Calculated properties

compound; symmetry; functional; absorption of a small sphere in water (400 to 700 nm) [μm²/μm³]; absorption of a small sphere in water (700 to 1350 nm) [μm²/μm³]
CaY₂Zn₂; Cmcm; DFT-r2SCAN; 20; 7.4
La2AgZn; Pmm2; DFT-r2SCAN; 22; 5.3
Ba3Sn4Ge2; C2/m; DFT-r2SCAN; 11; 3.0
ZrAg₂; P6/mmm; DFT-r2SCAN; 16; 5.0
V3Fe; P4/mmm; DFT-r2SCAN; 11; 3.8
ruthenium oxide; Pa3̄; DFT-r2SCAN; 25; 6.8
Y4MgPdZn2; R-3m; DFT-r2SCAN; 20; 8.0
GdAg2; I4/mmm; DFT-r2SCAN; 22; 6.5
Co₄Ni₅; I4/mmm; DFT-r2SCAN; 13; 3.2
La₆PtS₅; C2/m; r²SCAN+rVV10; 27; 9.3
SrRh4Bi12; Im-3; r²SCAN+rVV10; 12; 3.3
Ti2V3Si4; P21/c; DFT-r2SCAN; 15; 5.5